First-principles data

According to rev-vdW-DF2//r²SCAN+rVV10, the reaction Al* + 3 F* + iPrOH(g) → Al vacancy + AlF2(OiPr)(g) + HF(g) at a top Al atom (originally bonded to 3 O and 3 F) on fluorinated α-Al2O3(0001), with 15.3 F per nm² (1.37 nm² cell) (remark: r2SCAN+rVV10 missed its lab check on which materials etch) has an overall ΔE per removed atom of 4.46 eV.